DFT-r2SCAN gives cleavage along a (111) plane doped with Pb at Al sites in aluminium in #225 (1 Pb per 4 primitive in-plane unit cells (planar density 3.63 × 10¹⁴ cm⁻²), electrically neutral cell, fracture plane between layers initially 2.30 Å apart) (remark: this method missed its lab check) a change in relaxed ideal work of fracture per Pb atom (energy at the new surface minus that in the bulk, negative if embrittling) of -2.14 eV and a relative shift of the relaxed separation work from the pure-crystal value of -65.9 %.